compound, system, method, remark, standard deviation over sites of the formation energy (charge +1) [eV], standard deviation over sites of the formation energy (charge -1) [eV]
N on O's site in amorphous InGaZnO4 of low density (5.53 g/cm³), "Fermi level at the conduction band minimum, against ½N2 and ½O2", HISS, "a learned potential made the glass; not checked against measurements, and a related check on crystals missed", 0.61, 0.21